Simulation summary

## PbGe₅ in C2/m, under uniaxial strain of -1.5% in the [100] direction
WC results
DOS near EF (about ±0.4 eV): 0.190 states/eV per atom
σ_uniaxial (tensile > 0): -1.230 GPa

## Fe₂Mn in C2/m
PBEsol results
DOS near EF (about ±0.4 eV): 1.162 states/eV per atom
maximum site-projected spin moment: 1.451 Bohr magnetons

## Al₃Ni₂Co in P2/m
revPBE results
DOS near EF (about ±0.4 eV): 0.564 states/eV per atom

## CrTa₂C₂ in R-3m, ↑↓↑↓ spin stacking of (0001) planes
PBEsol results
DOS near EF (about ±0.4 eV): 0.561 states/eV per atom
maximum site-projected spin moment: 1.468 Bohr magnetons
ΔE vs. ferromagnetic start: -6.81 meV per Cr atom

## NiCo₂RuSi₈ in R3m, under uniaxial strain of -3% in the [0001] direction
PBE results
DOS near EF (about ±0.4 eV): 0.342 states/eV per atom
total energy per atom referenced to zero strain: 8.447 meV/atom
σ_uniaxial (tensile > 0): -6.162 GPa

## Sn₅CdO₆ in Pm, under an applied pressure of 2.5 GPa
r2SCAN+D3(BJ) results
DOS near EF (about ±0.4 eV): 0.064 states/eV per atom

## Mo₂WTiSe₆Te₂ in Cm, biaxially strained by +1% in the (100) plane, cell otherwise fixed
optB88-vdW results
DOS near EF (about ±0.4 eV): 0.348 states/eV per atom

## Pd₄Ir₄GeSi₇ in Pm, sheared by +3% between the [010] and [001] axes
PBE results
DOS near EF (about ±0.4 eV): 0.260 states/eV per atom
total energy per atom referenced to zero strain: 3.328 meV/atom
tangential stress: 2.363 GPa

## Pt8GeSi7 in Cm, +1% biaxial strain in the (010) plane, other dimensions held
PBE results
DOS near EF (about ±0.4 eV): 0.270 states/eV per atom
total energy per atom referenced to zero strain: 3.457 meV/atom
⟨σ∥⟩ (tension positive): 3.570 GPa

## B2 MnPd in Pm-3m
PBEsol results
DOS near EF (about ±0.4 eV): 0.592 states/eV per atom
maximum site-projected spin moment: 3.773 Bohr magnetons
experiment: MnPd (CuAuI type, P4/mmm): ordered moment = 4.4 μB (for Mn, 298 K, neutron diffraction)

## NbTaN₂ in P-6, under uniaxial strain of +2% in the [0001] direction
PBEsol results
DOS near EF (about ±0.4 eV): 0.134 states/eV per atom
total energy per atom referenced to zero strain: 7.545 meV/atom
σ_uniaxial (tensile > 0): 10.76 GPa

## Ni₃CoSi₈ in Pmmm, +2% isotropic strain within the (001) plane
vdW-DF2 results
DOS near EF (about ±0.4 eV): 0.235 states/eV per atom

## MoW₂NbS₈ in P-6m2
r2SCAN+rVV10 results
remark: doubtful
DOS near EF (about ±0.4 eV): 0.181 states/eV per atom

## Sn₅Ge in Cm, +1.2% isotropic strain within the (010) plane
PBEsol results
DOS near EF (about ±0.4 eV): 0.121 states/eV per atom
total energy per atom referenced to zero strain: 1.996 meV/atom
⟨σ∥⟩ (tension positive): 0.797 GPa

## Sn₃Sc₅ in P6₃/mcm
LDA (VWN) results
DOS near EF (about ±0.4 eV): 0.787 states/eV per atom

## W3VS5Se3 in P3m1, +1% biaxial strain in the (0001) plane
PBEsol results
DOS near EF (about ±0.4 eV): 0.180 states/eV per atom
spin polarization P close to the Fermi level: -14.18 %
maximum site-projected spin moment: 0.886 Bohr magnetons

## NbTaC₂ in P3m1
r2SCAN results
remark: doubtful
DOS near EF (about ±0.4 eV): 0.424 states/eV per atom

## Si₆C₅Ge in Cm, sheared by +4.5% between the [100] and [010] axes
PBE results
DOS near EF (about ±0.4 eV): 0.086 states/eV per atom
total energy per atom referenced to zero strain: 7.362 meV/atom
tangential stress: 4.328 GPa

## Al₂FeLa₃O₉ in P4/mmm
revPBE results
DOS near EF (about ±0.4 eV): 0.183 states/eV per atom
spin polarization P close to the Fermi level: -59.93 %

## ReBiO4 in Cmcm, -2% uniaxial strain along [001]
LDA results
DOS near EF (about ±0.4 eV): 0.229 states/eV per atom
total energy per atom referenced to zero strain: 3.242 meV/atom
σ_uniaxial (tensile > 0): -3.704 GPa

## Zr₃Hf₃SiC₂N₃ in Cm, +0.8% isotropic strain within the (001) plane
PBEsol results
DOS near EF (about ±0.4 eV): 0.281 states/eV per atom
total energy per atom referenced to zero strain: 2.049 meV/atom
⟨σ∥⟩ (tension positive): 3.256 GPa

## VHfS₄ in P-3m1, biaxially strained by +2% in the (0001) plane, cell otherwise fixed
PBE+D3(BJ) results
DOS near EF (about ±0.4 eV): 0.422 states/eV per atom
spin polarization P close to the Fermi level: 79.97 %
maximum site-projected spin moment: 1.157 Bohr magnetons
⟨σ∥⟩ (tension positive): 3.145 GPa

## Mo3ReS8 in Pmm2, -2% biaxial strain in the (010) plane
optB88-vdW results
DOS near EF (about ±0.4 eV): 0.224 states/eV per atom

## Ru₆ZrGe₃Si₃ in P-6m2
PW91 results
DOS near EF (about ±0.4 eV): 0.892 states/eV per atom

## W₂NbTa in C2/m, ordered C2/m structure with 44% unlike-atom pairs
WC results
DOS near EF (about ±0.4 eV): 0.679 states/eV per atom

## Ge5S4Se6 in P-3m1, +3.6% biaxial strain in the (0001) plane, other dimensions held
rev-vdW-DF2 results
DOS near EF (about ±0.4 eV): 0.289 states/eV per atom
total energy per atom referenced to zero strain: 25.21 meV/atom
⟨σ∥⟩ (tension positive): 4.823 GPa

## TiTa2V5C4 in P3m1, -4.5% biaxial strain in the (0001) plane
PBEsol results
DOS near EF (about ±0.4 eV): 0.566 states/eV per atom
total energy per atom referenced to zero strain: 85.15 meV/atom
⟨σ∥⟩ (tension positive): -27.96 GPa

## TaHf in Pm-3m
PBE results
DOS near EF (about ±0.4 eV): 1.709 states/eV per atom
ΔE relative to the Cmmm configuration: 32.42 meV/atom

## GaFe₂ in Cmmm, under an applied pressure of 3 GPa
PBEsol results
DOS near EF (about ±0.4 eV): 0.875 states/eV per atom
maximum site-projected spin moment: 1.901 Bohr magnetons

## CrPdO₂ in C2/m, +3% [010] uniaxial strain, lateral dimensions fixed
LDA results
remark: doubtful: the average over energy may be far from the value at the Fermi level itself, and can even change the other way
DOS near EF (about ±0.4 eV): 0.396 states/eV per atom

## ZnFe₃Na₄As₄ in Pmm2, under uniaxial strain of +1% in the [100] direction
WC results
DOS near EF (about ±0.4 eV): 0.653 states/eV per atom
spin polarization P close to the Fermi level: -30.84 %
maximum site-projected spin moment: 2.437 Bohr magnetons

## AlNb₄C₃ MAX phase, -0.75% isotropic strain within the (11-20) plane
PBE results
DOS near EF (about ±0.4 eV): 0.297 states/eV per atom
total energy per atom referenced to zero strain: 2.149 meV/atom
⟨σ∥⟩ (tension positive): -3.387 GPa